DFT results

GaCd2LiS4 in I-42m, tetragonal / r2SCAN / directional harmonic mean hole mass ⟨1/m_h*⟩⁻¹: 0.525 m₀
cassiterite (SnO2), -3% biaxial strain in the (100) plane / r2SCAN / directional harmonic mean hole mass ⟨1/m_h*⟩⁻¹: 1.792 m₀ / E_strained − E_unstrained: 19.80 meV/atom / average in-plane stress (σ_xx + σ_yy)/2 (tensile > 0): -8.723 GPa
GaYI2Cl2 in P-1, triclinic, +2% biaxial strain in the (001) plane / r2SCAN (remark: doubtful) / directional harmonic mean hole mass ⟨1/m_h*⟩⁻¹: 0.828 m₀
PuRb2Cl6 in P-3m1, trigonal / HSE06 / directional harmonic mean hole mass ⟨1/m_h*⟩⁻¹: 2.467 m₀ / highest spin moment of any atom: 3.978 μ_B
NaGaCr2O8 in C2/m / PBEsol (remark: doubtful) / directional harmonic mean hole mass ⟨1/m_h*⟩⁻¹: 2.072 m₀
MgBe2BaB2O6F2 in P-3, trigonal / PBEsol / directional harmonic mean hole mass ⟨1/m_h*⟩⁻¹: 1.553 m₀
MoWO6 in P4mm, -2.4% uniaxial strain along [110] / PBEsol (remark: doubtful: two programs disagree under PBEsol) / directional harmonic mean hole mass ⟨1/m_h*⟩⁻¹: 2.605 m₀ / E_strained − E_unstrained: 11.88 meV/atom
VNbO5 in P4/nmm / r2SCAN+D3(BJ) / directional harmonic mean hole mass ⟨1/m_h*⟩⁻¹: 2.267 m₀ / median of the energy distribution of optical transitions: 5.894 eV
SrZnAsH in R-3m, on the lattice of CaZnAsH / PBEsol / directional harmonic mean hole mass ⟨1/m_h*⟩⁻¹: 0.255 m₀
ordered Rb1.5KLi0.5P in R-3m, rhombohedral / mBJ (remark: doubtful) / directional harmonic mean hole mass ⟨1/m_h*⟩⁻¹: 2.266 m₀
C5H8NO3PS in P2_1/c, monoclinic / HSE06+D3 (remark: doubtful) / directional harmonic mean hole mass ⟨1/m_h*⟩⁻¹: 5.548 m₀
C4H10N2O2 in Pnma, orthorhombic, +1.6% biaxial strain in the (100) plane / rVV10 / directional harmonic mean hole mass ⟨1/m_h*⟩⁻¹: 3.248 m₀ / E_strained − E_unstrained: 0.743 meV/atom / average in-plane stress (σ_xx + σ_yy)/2 (tensile > 0): 0.792 GPa
ordered In0.125Al0.875As0.875P0.125 in Cm, monoclinic, at 2 GPa / PBEsol / directional harmonic mean hole mass ⟨1/m_h*⟩⁻¹: 0.264 m₀
ZrSrTeO6 in P312, trigonal, at 9 GPa / LDA (remark: doubtful) / directional harmonic mean hole mass ⟨1/m_h*⟩⁻¹: 5.883 m₀
GeHfO3 in Pm-3m, at 3 GPa / HSE06 (remark: doubtful) / directional harmonic mean hole mass ⟨1/m_h*⟩⁻¹: 1.495 m₀
InCs2H5 in P4/mmm, tetragonal, +2% uniaxial strain along [110] / PBEsol / directional harmonic mean hole mass ⟨1/m_h*⟩⁻¹: 0.670 m₀ / E_strained − E_unstrained: 0.283 meV/atom / uniaxial stress (tension positive): 0.318 GPa